DFT results

We ran DFT-r2SCAN on PoGa2S4 (I4/m) (under biaxial strain of +2.4% in the (001) plane) and found that its energy relative to the unstrained cell is 3.163 meV/atom and its mean in-plane stress, positive in tension is 0.802 GPa. When NaBaSF (P4/nmm) (+2.4% uniaxial strain parallel to [001]) is calculated with DFT-PBEsol, the energy relative to the unstrained cell is 1.726 meV/atom and the uniaxial stress, positive in tension is 1.079 GPa. We ran AM05 on rock salt strontium sulphide (+0.8% uniaxial strain parallel to [111]) and found that its energy relative to the unstrained cell is 0.372 meV/atom and its uniaxial stress, positive in tension is 0.550 GPa. When Mg4ZnO5 (R-3m) (ε_biax = +1.6% in the (0001) plane, all other strains zero) is calculated with PET-OMAD-S (machine-learned potential), the energy relative to the unstrained cell is 6.086 meV/atom and the mean in-plane stress, positive in tension is 6.067 GPa. We ran DFT-PBEsol on cadmium metaborate (Cccm) (uniaxial strain ∥ [100]: +1.6%, transverse dimensions constant) and found that its energy relative to the unstrained cell is 3.421 meV/atom and its uniaxial stress, positive in tension is 7.282 GPa. When ZrMoZn4 (F-43m) (under biaxial strain of -0.5% in the (111) plane) is calculated with PET-OMat-S (machine-learned potential), the energy relative to the unstrained cell is 0.560 meV/atom and the mean in-plane stress, positive in tension is -1.203 GPa. When ZnTe (F-43m) (+1.5% shear strain between [001] and [110]) is calculated with DFT-PBEsol, the energy relative to the unstrained cell is 0.623 meV/atom and the shear stress is 0.484 GPa. When CsLiSnBr4Cl2 (C2) (under biaxial strain of -2% in the (001) plane) is calculated with DFT-r2SCAN, the energy relative to the unstrained cell is 2.231 meV/atom and the mean in-plane stress, positive in tension is -0.514 GPa. When SnCd4Se5 (I-4) (under biaxial strain of +2% in the (001) plane) is calculated with SG4, the energy relative to the unstrained cell is 1.924 meV/atom and the mean in-plane stress, positive in tension is 0.545 GPa. We ran DFT-PBEsol on tantalum(V) oxide (Pmmn) (under biaxial strain of -2% in the (001) plane) and found that its energy relative to the unstrained cell is 16.91 meV/atom and its mean in-plane stress, positive in tension is -9.723 GPa. We ran HISS on Ag2CuAsTe4 (I-4) (under biaxial strain of +1% in the (110) plane) and found that its energy relative to the unstrained cell is 1.396 meV/atom and its mean in-plane stress, positive in tension is 0.754 GPa. We ran PET-OMat-S (machine-learned potential) on YCoAl2 (Cmcm) (uniaxial strain ∥ [100]: +1.5%, transverse dimensions constant) and found that its energy relative to the unstrained cell is 1.698 meV/atom and its uniaxial stress, positive in tension is 2.022 GPa. We ran rev-vdW-DF2 on Cs3Ag2Cl2Br3 (I4/mmm) (-1% uniaxial strain parallel to [110]) and found that its energy relative to the unstrained cell is 0.410 meV/atom and its uniaxial stress, positive in tension is -0.354 GPa. We ran DFT-r2SCAN on B2PSb (R3m) (under biaxial strain of +1.5% in the (11-20) plane) and found that its energy relative to the unstrained cell is 6.563 meV/atom and its mean in-plane stress, positive in tension is 4.691 GPa. We ran r2SCAN+rVV10 on indium(II) sulfide (Pnnm) (under biaxial strain of +0.5% in the (100) plane) and found that its energy relative to the unstrained cell is 0.236 meV/atom and its mean in-plane stress, positive in tension is 0.319 GPa. When orthorhombic SrCuO2 (under biaxial strain of -3% in the (010) plane) is calculated with DFT-HSE06, the energy relative to the unstrained cell is 13.38 meV/atom and the mean in-plane stress, positive in tension is -5.328 GPa. We ran PET-OMAD-S (machine-learned potential) on CuNb2S5O (P1) (+4.5% uniaxial strain parallel to [010]) and found that its energy relative to the unstrained cell is 6.260 meV/atom and its uniaxial stress, positive in tension is 2.206 GPa. We ran vdW-DF3-opt2 on mercuric telluride (F-43m) (under biaxial strain of +0.5% in the (110) plane) and found that its energy relative to the unstrained cell is 0.280 meV/atom and its mean in-plane stress, positive in tension is 0.273 GPa. We ran DFT (LDA) on MgCd4Se5 (R3m) (under biaxial strain of +2.4% in the (0001) plane) and found that its energy relative to the unstrained cell is 8.719 meV/atom and its mean in-plane stress, positive in tension is 2.096 GPa. When Bi2S2Te (C2/m) (+0.75% uniaxial strain parallel to [100]) is calculated with r2SCAN+D3(BJ), the energy relative to the unstrained cell is 0.295 meV/atom and the uniaxial stress, positive in tension is 0.446 GPa. We ran PET-OMAD-S (machine-learned potential) on AgAlSiSe4 (I-4) (+1% uniaxial strain parallel to [001]) and found that its energy relative to the unstrained cell is 0.257 meV/atom and its uniaxial stress, positive in tension is 0.352 GPa. When LiAuH2 (R-3m) (+1.5% uniaxial strain along [0001]) is calculated with optB88-vdW, the energy relative to the unstrained cell is 0.709 meV/atom and the uniaxial stress, positive in tension is 1.440 GPa. We ran DFT (LDA) on Ga2SiSe (I-42d) (under biaxial strain of -0.5% in the (100) plane) and found that its energy relative to the unstrained cell is 0.375 meV/atom and its mean in-plane stress, positive in tension is -0.483 GPa. When calcium tin oxide (R-3) (-2% uniaxial strain parallel to [11-20]) is calculated with DFT-r2SCAN, the energy relative to the unstrained cell is 2.811 meV/atom and the uniaxial stress, positive in tension is -3.287 GPa.